DFT results

| formula | space group | method | density of states within about 0.2 eV of the Fermi level [states/eV per atom] |
|---|---|---|---|
| NaLa2Se3 | P-3m1 | vdW-DF3-opt2 | 0.308 |